DFT results

Formula; Space group; Case; experiment; Theory; Calculated band gap [eV]
Ge3 O12 Pb3 W1; No. 146; -; -; HSE06@PBE; 4.87
beta-GaN; -; +2.4% biaxial strain in the (110) plane, other dimensions held; unstrained GaN (zinc blende, F-43m): band gap 3.28 eV (direct); HSE06@PBE; 2.55
ordered Cd0.5Hg0.5Se; No. 156; on the lattice of CdHgS2; -; B3PW91; 1.07
Al2PSb; P-4m2; +2.4% uniaxial strain along [100], other dimensions held; -; HSE06; 1.09